Computed values

According to PBE+D2, orthorhombic ZnAgZr₄ (Cmmm) (remark: doubtful: it includes the strain energy of another functional's geometry) has a mixing enthalpy with respect to I4/mmm ZnZr₂ and I4/mmm AgZr₂ of 20.52 meV per atom.